We ran r2SCAN on BaLaIn4 (F-43m) and found that its In 5s electron count per atom (filled states) is 1.2, its centroid of the occupied In 5s PDOS (E_F = 0) is -5.38 eV, its In 5p electron count per atom (filled states) is 2.2 and its centroid of the occupied In 5p PDOS (E_F = 0) is -2.63 eV.
We ran r2SCAN on trigonal Rb₃BiPa₂O₉ (P-3m1) and found that its m_e* in the ab plane is 6.3 m0 and its electron mass parallel to the c-axis is 36 m0.